First-principles data

We ran DFT-PBE on ScIn$_3$O$_6$ in P$\bar{3}$m1, No. 164 and found that its heat of formation is -1.96 eV/atom.
When ordered Sn$_{0.125}$Si$_{0.875}$ in P$\bar{4}$3m, No. 215 is calculated with revPBE, the lowest zone-center optical phonon frequency (negative if imaginary) is 99.99 cm^-1.
When HS in P4$_1$2$_1$2, No. 92 is calculated with r2SCAN+D3(BJ), the bulk modulus B is 11 GPa.
We ran DFT-PBEsol on a sheet of TiPbSe$_2$Te$_2$ (lattice fixed to that of TiSnSe$_2$Te$_2$) and found that its calculated E$_{gap}$ is 0.00 eV.
When BaCr$_2$P$_2$O$_{10}$ in Fddd, No. 70 is calculated with PBE+U, the heat of formation is -2.58 eV/atom.
When Au$_3$Ag$_2$In$_2$Sb$_3$ in Pm, No. 6 is calculated with DFT-r2SCAN, the density is 10.02 g/cc, the mean nearest-neighbour distance is 2.821 angstrom, the a-axis length is 5.593 angstrom, the cell parameter along the b axis is 4.091 angstrom, the c lattice constant is 10.50 angstrom and the cell angle beta (conventional cell) is 104.9 degrees.
We ran DFT-r2SCAN on Al3As2Sb in Imm2 (+2% uniaxial strain along [010]) and found that its calculated minimum direct band gap is 1.328 eV.
When LaYGa$_2$O$_6$ in P$\bar{3}$m1, No. 164 is calculated with SevenNet-0 (machine-learned potential), the heat of formation is -2.68 eV/atom.
We ran r2SCAN+D3(BJ) on BiSbS$_3$ in Immm, No. 71 and found that its calculated E$_{gap}$ is 0.00 eV.
When KLaCd$_2$O$_4$ in P4/mmm, No. 123 (uniaxial strain ∥ [100]: -0.5%) is calculated with SevenNet-0 (machine-learned potential), the ΔE vs. the undeformed cell is 0.124 meV atom⁻¹ and the uniaxial normal stress (compression negative) is -0.473 GPa.
We ran PW91 on BaPbZr2O6 in Pmm2 and found that its lowest zone-center optical phonon frequency (negative if imaginary) is 49.56 cm^-1.
We ran DFT-r2SCAN on SnZn$_3$O$_4$ in Imm2, No. 44 (remark: doubtful: it includes the strain energy of another functional's geometry) and found that its heat of formation is -1.38 eV/atom.
We ran MACE-MPA-0 (machine-learned potential) on NiAs-type PtSn in P63/mmc (-3% uniaxial strain along [11-20], other dimensions held) (remark: without LO-TO splitting) and found that its maximum zone-center phonon frequency (no LO-TO splitting) is 170 cm^-1.
When ordered W$_{0.5}$Mo$_{0.5}$SSe in Cm, No. 8 (uniaxial strain ∥ [001]: +2.4%) is calculated with GFN1-xTB (tight binding), the conduction-band effective mass is 1.01 m0.
We ran DFT-r2SCAN on Na2Co2B2O7 in P-31c and found that its magnetic moment per atom is 0.61 μ_B/atom.
When L10 CoPt is calculated with DFT-PBE, the heat of formation is -0.09 eV/atom.